Computed values

Crystal, Case, Functional, Remark, ⁷¹Ga quadrupole coupling C_Q (eQV_zz/h) [MHz]
amorphous InGaZnO4, "Ga atom (bonded to 4 O; to 5 O without the defect; 2.29 Å from the defect) at an O vacancy (charge +2; the missing O was bonded to 1 In, 1 Ga and 1 Zn; nearest metals Zn at 2.0 Å, Ga at 2.3 Å, In at 2.5 Å, Ga at 3.1 Å and Ga at 3.3 Å)", HSE06 on r2SCAN geometries, such values missed their lab check; a learned potential made the glass, 11.5